Calculated properties

crystal, symmetry, case, method, remark, Seebeck coefficient at 600 K (doping 1e+18 per cm³) [μV/K], Seebeck coefficient at 600 K (doping 1e+19 per cm³) [μV/K], Seebeck coefficient at 600 K (doping 1e+20 per cm³) [μV/K], Seebeck coefficient at 600 K (doping 1e+21 per cm³) [μV/K]
SrCa(CO3)2, #26, free carriers (electrons), HSE06 + SOC, -, -595, -398, -212, -87
Ca5SeS4, #12, free carriers (electrons), HSE06 + SOC, -, -584, -387, -198, -62
Mg6ZrS8, #225, holes in the valence band, HSE06 + SOC, -, 721, 523, 327, 149
LaSnF7, P21/c, holes, HSE06 + SOC, "The holes are so heavy that they may hop rather than move in bands, which the calculation assumes", 796, 597, 399, 200